DFT results

Formula	Symmetry	System	Method	Computed band gap [eV]	observed
tetragonal NaNbO₃	P4/mbm, No. 127	biaxial ε∥ = -1%, (100) plane	DFT-PBEsol	1.7	unstrained NaNbO3 (Pbcm): band gap 3.28 eV (approximate)
HfTiSnSiO8	I-4m2	-	DFT-r2SCAN	3.1	-